Simulation summary

* clean NiSi(010) surface (indexed in Pnma with b as the shortest axis), N atom (in C6H18N3Sn; bonded to 2 C and Sn, and to Si of the surface; N-C 1.48 to 1.49 Å, N-Sn 2.39 Å, N-surface Si 1.86 Å) of reacted Sn(NMe2)4 (split into C6H18N3Sn (on Ni and Si) and C2H6N (on Si)), at a coverage of 0.44/nm²: PBEsol ΔSCF on r2SCAN+rVV10 geometries (remark: its lab check passed, but had no case like this; the thin slab distorts; the surface is metastable, as it has a lower form; other products may be lower) EB(N 1s) (EF = 0, calibrated to one experimental line) 399.18 eV
* InGaZnO4 [P2/m], Mg on Zn's site next to a vacancy of Zn, with its cations ordered, net spin 1 μB at charge +1 and 0 μB at charge 0: r2SCAN (remark: one charge is never the lowest (negative U); the spin is unsure; from an extrapolated curve; such barriers missed their lab check, and real ones can be far lower) classical electron capture barrier at charge +1 from the configuration coordinate diagram 0.01 eV, Marcus-theory energy barrier to electron capture, initial charge +1 0.03 eV, classical hole capture barrier at charge 0 from the configuration coordinate diagram 0.12 eV, activation barrier for capture of a hole at charge 0, Marcus model 0.14 eV
* 4-atom Re cluster on clean beta-phase Mo2N(001), no reaction with the surface: PBEsol (remark: the same calculation in r2SCAN+rVV10 missed its lab check; rests on an intact structure that is metastable against reacting with the surface) relative energy of the upright or heaped isomer with respect to the flat-lying isomer 0.83 eV
* an O vacancy in amorphous In-Ga-Zn oxide (In:Ga:Zn = 2:3:1), 32 sampled sites that can trap electrons, Fermi level at the conduction band minimum: HSE06 (remark: a learned potential made the glass; not checked against measurements) fraction of sites where charge state +2 has the lowest formation energy 62 %, fraction of sites where charge state 0 has the lowest formation energy 38 %
* a 4-atom Mg cluster on bare C54-TiSi2(001), lowest flat-lying form: r2SCAN+rVV10 (remark: the thin slab distorts; the surface is metastable, as it has a lower form) minimum Mg–Mg distance within the cluster 2.93 Å, shortest distance to a surface Si atom 2.64 Å, Σq_Bader over the cluster atoms 3.74 e, Hirshfeld-partitioned net spin moment on the supported cluster 0.0 μ_B, binding energy of the cluster to the surface, relative to the free cluster in the same frozen geometry (positive if bound) 6.22 eV
* alpha-alumina, Ta_i center, charge +1, spin 1, about S6 symmetry, nucleus: Ta with 6 O at 2.15 Å and 2 Al at 2.30 Å, part of the defect and with the most spin: PBEsol on HSE06 geometries (remark: transition-metal guests' couplings missed their lab check; the orbital term is left out, and may be large; the isotropic part lacks core polarization) dipolar hyperfine coupling constant of ¹⁸¹Ta (T in A∥ = a_iso + 2T) -18.4 MHz
* amorphous In-Zn oxide (In:Zn = 1:1), Zn atom (bonded to 4 O; 3.81 Å from the defect) at an O vacancy (charge +2; the missing O was bonded to 4 In; nearest metals In at 2.6 Å, In at 2.7 Å, In at 2.7 Å, In at 2.8 Å and Zn at 3.4 Å): r2SCAN (remark: such values missed their lab check; a learned potential made the glass; includes a lasting rearrangement of the glass) ⁶⁷Zn quadrupolar coupling constant C_Q -23.6 MHz, EFG asymmetry parameter η 0.69
* amorphous In-Ga oxide (In:Ga = 1:5), Ga atom (bonded to 5 O; 3.76 Å from the defect) at an O vacancy with one H 2.9 Å away (charge -1; as H on metal; the missing O was bonded to 4 Ga; the metals nearest to the vacant site are Ga at 1.4 Å, Ga at 1.5 Å, Ga at 2.4 Å, Ga at 3.5 Å and Ga at 3.8 Å): LAK on r2SCAN geometries (remark: such values missed their lab check; a learned potential made the glass; metals trap two of the electrons, and in HSE06 such forms are almost never as stable as charge +1) ⁷¹Ga quadrupolar coupling constant C_Q -25.3 MHz
* the aqueous cleavage of the Si-Si bond of Si(SiH3)F2-SiH3 (a cluster model of silicon) by OH⁻, no further explicit waters, etchant at 1 mol/L, associative path: LC-ωPBE-D3(BJ)/SMD//B3LYP-D4 (remark: this method missed its lab check; the change with temperature is unreliable; with so few waters the barrier may be far off) log10 of the Eyring rate constant per bond (s⁻¹) at 80 °C and 1 M etchant 5.4
* 4H-silicon carbide, nearest-neighbor O_C–O_C pair, 4H polytype, charge -1, C1 symmetry, atom: the defect's O with the longer distance to its nearest Si, with 3 Si as neighbours: r2SCAN largest eigenvalue of the on-site force-constant matrix (all other atoms held fixed) 24.3 eV/Å², on-site force constant along the intermediate principal axis (all other atoms fixed) 15.2 eV/Å², on-site force constant along the softest direction (all other atoms fixed) 8.81 eV/Å²
* amorphous Ga-Zn oxide (Ga:Zn = 1:1), O atom (of a hydroxyl; neighbours Zn at 1.96 Å (which has 4 O), Zn at 2.01 Å (4 O), Zn at 2.09 Å (4 O); H at 0.974 Å; 0.97 Å from the defect) at an O vacancy holding two H (charge +2; as one H on metal and a hydroxyl; the missing O was bonded to 2 Ga and 1 Zn; nearest metals Ga at 1.8 Å, Zn at 2.2 Å, Ga at 2.9 Å, Zn at 3.1 Å and Ga at 3.2 Å): LAK ΔSCF on r2SCAN geometries (remark: a learned potential made the glass; without the cell's charged background, about 0.2 eV higher per unit of positive charge) O 1s core-level binding energy shift relative to the O average in the defect-free film 1.40 eV
* third TS in the aqueous-phase acid hydrolysis of the Si-N bond of SiF3-N(SiH3)2 (a cluster model of silicon nitride) with H3O⁺, 4 further explicit waters, etchant at 1 mol/L, associative path; at this point: Si-N breaks: ωB97M-V/SMD//B3LYP-D4 Wiberg bond index of the Si–N bond to the leaving group 0.15, IAO charge on the central Si atom 2.07 e, IAO atomic charge on the departing N atom -1.15 e
* amorphous InGaZnO_x (In/Ga/Zn molar ratio 3/1/2), O atom (bonded to 1 In, 1 Ga and 1 Zn; 2.90 Å from the defect) at an O vacancy with one H 4.4 Å away (charge -1; as H on metal; the missing O was bonded to 3 In; the metals nearest to the vacant site are In at 1.5 Å, In at 2.2 Å, Ga at 2.5 Å, In at 2.7 Å and In at 3.5 Å): HSE06 on r2SCAN geometries (remark: such values missed their lab check; a learned potential made the glass; it may ionize in a larger cell; metals trap two of the electrons, and in HSE06 such forms are almost never as stable as charge +1; includes a lasting rearrangement of the glass) C_Q (e²qQ/h) of ¹⁷O 3.89 MHz
* N_O-F complex near the a-HfO2/a-In2O3 interface, within non-crystalline In2O3, 2.3 Å from interface no. 1: r2SCAN (remark: one site in one model; shallow levels aren't counted; includes a wider rearrangement of the stack) thermodynamically stable charge state with EF at the valence band maximum of amorphous In2O3 6 e, stable charge state at the CBM of amorphous In2O3 3 e
* rhombohedral barium titanate, Zr_Ba center: DD-RSH-CAM (remark: not converged with the cell's size; less sure for a partly filled d or f shell) trap level Et − Ev (2+/1+) 3.82 eV, trap depth Ec − Et (2+/1+) 1.37 eV
* a-HfO2-coated a-InGaZnO4, O atom (bonded to 2 Hf at 1.98 Å with an angle of 169°; 1.0 Å from the defect's centre; 2.4 Å into the amorphous HfO2 from the interface) at an O vacancy (charge 0; 1.9 Å into the amorphous HfO2 from the interface) in a stack: HSE06 (remark: one small model of the interface; includes a wider rearrangement of the stack; atoms move off their sites; the carrier is trapped on other atoms nearby) ground-state IAO charge of O -0.77 e